Simulation summary

HSE06 (partly with r2SCAN force constants) + T-matrix and Boltzmann transport gives a Li-on-Sn substitution (LiSn) in cassiterite (SnO₂) (net charge -3 per defect, number density 1 x 10^20/cm^3, scattering by free charge carriers excluded) (remark: the same calculation in r2SCAN missed its lab check on dopants that give free carriers) an avg. phonon-defect scattering rate (ΔM only, f = 1.5 THz) of 0.60 ns⁻¹, an avg. phonon-defect scattering rate (ΔM only, f = 2 THz) of 1.9 ns⁻¹, an avg. phonon-defect scattering rate (ΔM only, f = 3 THz) of 9.4 ns⁻¹, an avg. phonon-defect scattering rate (ΔM only, f = 4 THz) of 29 ns⁻¹, an avg. phonon-defect scattering rate (ΔM only, f = 6 THz) of 64 ns⁻¹ and an avg. phonon-defect scattering rate (ΔM only, f = 8 THz) of 32 ns⁻¹. HSE06 (partly with r2SCAN force constants) + T-matrix and Boltzmann transport predicts that a Li-on-Si substitution (LiSi) in 4H-SiC (space group P6₃mc, hexagonal) (4H polytype, quasicubic silicon site, -3 charge state, defect density 1 × 10²⁰ cm⁻³, without phonon-electron scattering) (remark: the same calculation in r2SCAN missed its lab check on dopants that give free carriers) has an avg. phonon-defect scattering rate (ΔM only, f = 2 THz) of 0.039 ns⁻¹, an avg. phonon-defect scattering rate (ΔM only, f = 3 THz) of 0.19 ns⁻¹, an avg. phonon-defect scattering rate (ΔM only, f = 4 THz) of 0.58 ns⁻¹, an avg. phonon-defect scattering rate (ΔM only, f = 6 THz) of 2.7 ns⁻¹, an avg. phonon-defect scattering rate (ΔM only, f = 8 THz) of 10 ns⁻¹ and an avg. phonon-defect scattering rate (ΔM only, f = 12 THz) of 64 ns⁻¹. PBEsol (partly with r2SCAN force constants) + T-matrix and Boltzmann transport gives an O-on-Sb substitution (OSb) in cubic AlSb (space group F4̄3m, cubic) (off-centre O configuration, q = -1, n_def = 1 × 10^20 cm^-3, phonon–electron scattering omitted) (remark: the same calculation in r2SCAN missed its lab check on dopants that give free carriers) an avg. phonon-defect scattering rate (ΔM only, f = 0.5 THz) of 0.059 ns⁻¹, an avg. phonon-defect scattering rate (ΔM only, f = 1 THz) of 0.96 ns⁻¹, an avg. phonon-defect scattering rate (ΔM only, f = 1.5 THz) of 7.8 ns⁻¹, an avg. phonon-defect scattering rate (ΔM only, f = 2 THz) of 32 ns⁻¹ and an avg. phonon-defect scattering rate (ΔM only, f = 3 THz) of 130 ns⁻¹. HSE06 (partly with r2SCAN force constants) + T-matrix and Boltzmann transport gives Hf on In's site in bixbyite In2O3 (space group Ia-3) (C2-symmetric In site, charge +1, no free-carrier scattering, 1e20 defects/cm³) (remark: the same calculation in r2SCAN missed its lab check on dopants that give free carriers) an avg. phonon-defect scattering rate (ΔM only, f = 0.5 THz) of 0.0046 ns⁻¹, an avg. phonon-defect scattering rate (ΔM only, f = 1 THz) of 0.080 ns⁻¹, an avg. phonon-defect scattering rate (ΔM only, f = 1.5 THz) of 0.49 ns⁻¹, an avg. phonon-defect scattering rate (ΔM only, f = 2 THz) of 2.2 ns⁻¹, an avg. phonon-defect scattering rate (ΔM only, f = 3 THz) of 18 ns⁻¹ and an avg. phonon-defect scattering rate (ΔM only, f = 4 THz) of 22 ns⁻¹. HSE06 (partly with r2SCAN force constants) + T-matrix and Boltzmann transport gives a substitutional Ca dopant (CaGe) in diamond-cubic Ge (space group Fd3̄m, cubic) (q = -2, Ca relaxed into a vacancy–Ca_i-like complex, phonon–electron scattering omitted, n_def = 1 × 10^20 cm^-3) (remark: the same calculation in r2SCAN missed its lab check on dopants that give free carriers; from a small supercell, whose images affect the defect strongly) an avg. phonon-defect scattering rate (ΔM only, f = 0.5 THz) of 0.0021 ns⁻¹, an avg. phonon-defect scattering rate (ΔM only, f = 1 THz) of 0.035 ns⁻¹, an avg. phonon-defect scattering rate (ΔM only, f = 1.5 THz) of 0.22 ns⁻¹, an avg. phonon-defect scattering rate (ΔM only, f = 2 THz) of 1.5 ns⁻¹, an avg. phonon-defect scattering rate (ΔM only, f = 3 THz) of 8.4 ns⁻¹ and an avg. phonon-defect scattering rate (ΔM only, f = 4 THz) of 8.9 ns⁻¹. r2SCAN + T-matrix and Boltzmann transport gives a W-on-Ge substitution (WGe) in zinc blende Ge₀.₅Si₀.₅ (ordered structure, neutral charge state, 2 unpaired electrons, defect concentration 1×10²⁰ cm⁻³) (remark: this method missed its lab check; leaves out scattering by the defect's spin or reorientation; the real, disordered material conducts heat much less well) an avg. phonon-defect scattering rate (ΔM only, f = 0.5 THz) of 0.024 ns⁻¹, an avg. phonon-defect scattering rate (ΔM only, f = 1 THz) of 0.50 ns⁻¹, an avg. phonon-defect scattering rate (ΔM only, f = 1.5 THz) of 4.5 ns⁻¹, an avg. phonon-defect scattering rate (ΔM only, f = 2 THz) of 53 ns⁻¹, an avg. phonon-defect scattering rate (ΔM only, f = 3 THz) of 56 ns⁻¹ and an avg. phonon-defect scattering rate (ΔM only, f = 4 THz) of 36 ns⁻¹. PBEsol (partly with r2SCAN force constants) + T-matrix and Boltzmann transport predicts that an Y-on-In substitution (YIn) in ZB InP (charge state 0, 1×10²⁰ defects per cm³) (remark: the same calculation in r2SCAN missed its lab check) has an avg. phonon-defect scattering rate (ΔM only, f = 0.5 THz) of 0.0031 ns⁻¹, an avg. phonon-defect scattering rate (ΔM only, f = 1 THz) of 0.070 ns⁻¹, an avg. phonon-defect scattering rate (ΔM only, f = 1.5 THz) of 0.84 ns⁻¹, an avg. phonon-defect scattering rate (ΔM only, f = 2 THz) of 6.1 ns⁻¹ and an avg. phonon-defect scattering rate (ΔM only, f = 3 THz) of 2.1 ns⁻¹. HSE06 (partly with r2SCAN force constants) + T-matrix and Boltzmann transport predicts that a Sb-on-Ga substitution (SbGa) in zinc blende GaP (net charge +2 per defect, number density 1 x 10^20/cm^3, scattering by free charge carriers excluded) (remark: the same calculation in r2SCAN missed its lab check on dopants that give free carriers) has an avg. phonon-defect scattering rate (ΔM only, f = 0.5 THz) of 0.0051 ns⁻¹, an avg. phonon-defect scattering rate (ΔM only, f = 1 THz) of 0.10 ns⁻¹, an avg. phonon-defect scattering rate (ΔM only, f = 1.5 THz) of 0.79 ns⁻¹, an avg. phonon-defect scattering rate (ΔM only, f = 2 THz) of 5.8 ns⁻¹ and an avg. phonon-defect scattering rate (ΔM only, f = 3 THz) of 35 ns⁻¹. PBEsol (partly with r2SCAN force constants) + T-matrix and Boltzmann transport predicts that S on Si's site in diamond cubic Si (space group Fd-3m) (charge +1, 1 unpaired electron, no free-carrier scattering, 1e20 defects/cm³) (remark: the same calculation in r2SCAN missed its lab check on dopants that give free carriers; leaves out scattering by the defect's spin or reorientation; from a small supercell, whose images affect the defect strongly) has an avg. phonon-defect scattering rate (ΔM only, f = 1 THz) of 0.00066 ns⁻¹, an avg. phonon-defect scattering rate (ΔM only, f = 1.5 THz) of 0.0037 ns⁻¹, an avg. phonon-defect scattering rate (ΔM only, f = 2 THz) of 0.014 ns⁻¹, an avg. phonon-defect scattering rate (ΔM only, f = 3 THz) of 0.19 ns⁻¹, an avg. phonon-defect scattering rate (ΔM only, f = 4 THz) of 1.0 ns⁻¹ and an avg. phonon-defect scattering rate (ΔM only, f = 6 THz) of 1.0 ns⁻¹. HSE06 (partly with r2SCAN force constants) + T-matrix and Boltzmann transport predicts that Ba on Mg's site in MgO (space group Fm-3m) (neutral, 1e20 defects/cm³) (remark: the same calculation in r2SCAN missed its lab check) has an avg. phonon-defect scattering rate (ΔM only, f = 2 THz) of 3.6 ns⁻¹, an avg. phonon-defect scattering rate (ΔM only, f = 3 THz) of 63 ns⁻¹, an avg. phonon-defect scattering rate (ΔM only, f = 4 THz) of 450 ns⁻¹, an avg. phonon-defect scattering rate (ΔM only, f = 6 THz) of 59 ns⁻¹, an avg. phonon-defect scattering rate (ΔM only, f = 8 THz) of 28 ns⁻¹ and an avg. phonon-defect scattering rate (ΔM only, f = 12 THz) of 21 ns⁻¹. PBEsol (partly with r2SCAN force constants) + T-matrix and Boltzmann transport gives B on Ga's site in ZnInGaO4 (space group R3m) (ordered model, neutral, 1e20 defects/cm³) (remark: the same calculation in r2SCAN missed its lab check; the real, disordered material conducts heat much less well) an avg. phonon-defect scattering rate (ΔM only, f = 0.5 THz) of 0.0043 ns⁻¹, an avg. phonon-defect scattering rate (ΔM only, f = 1 THz) of 0.064 ns⁻¹, an avg. phonon-defect scattering rate (ΔM only, f = 1.5 THz) of 0.32 ns⁻¹, an avg. phonon-defect scattering rate (ΔM only, f = 2 THz) of 0.85 ns⁻¹, an avg. phonon-defect scattering rate (ΔM only, f = 3 THz) of 1.8 ns⁻¹ and an avg. phonon-defect scattering rate (ΔM only, f = 4 THz) of 5.7 ns⁻¹. PBEsol (partly with r2SCAN force constants) + T-matrix and Boltzmann transport predicts that Ge on In's site in wurtzite InN (space group P63mc) (charge +1, no free-carrier scattering, 1e20 defects/cm³) (remark: the same calculation in r2SCAN missed its lab check on dopants that give free carriers; the host's gap nearly or wholly closes in this functional) has an avg. phonon-defect scattering rate (ΔM only, f = 0.5 THz) of 0.0029 ns⁻¹, an avg. phonon-defect scattering rate (ΔM only, f = 1 THz) of 0.046 ns⁻¹, an avg. phonon-defect scattering rate (ΔM only, f = 1.5 THz) of 0.24 ns⁻¹, an avg. phonon-defect scattering rate (ΔM only, f = 2 THz) of 0.82 ns⁻¹, an avg. phonon-defect scattering rate (ΔM only, f = 3 THz) of 8.5 ns⁻¹ and an avg. phonon-defect scattering rate (ΔM only, f = 4 THz) of 19 ns⁻¹.